- free-standing rock-salt (Fm-3m) MgO(100) slab with 7 cation layers, 3×3 cell, bare, doped with 1 Zn for Mg per 79 Å² cell, dopants in the second cation layer: r2SCAN+rVV10 (remark: not checked against measurements) solution energy (taking up wurtzite ZnO and giving off rock-salt MgO) 0.089 eV per Zn, ΔE$_{vac}$(doped) − ΔE$_{vac}$(undoped) with ΔE$_{vac}$ taken as dopant-side face minus far face 0.01 eV
- vacuum-separated Hf$_{0.5}$Zr$_{0.5}$O$_{2}$ (001) slab containing 6 cation planes and constructed from the non-centrosymmetric orthorhombic structure (space group Pca2_1), polar axis c, Hf and Zr in alternate planes, 1×2 cell, with 2 × (OH⁻ added on the positive face and H⁺ added on the negative face), doped with 1 Zn for Hf and 1 O vacancy per 53 Å² cell, dopants in the outermost cation layer at the polarization's positive face: r2SCAN on r2SCAN+rVV10 geometries (remark: not checked against measurements; the doped film is only metastable) incorporation energy of Zn from wurtzite ZnO, with monoclinic HfO$_{2}$ as by-product 0.320 eV per Zn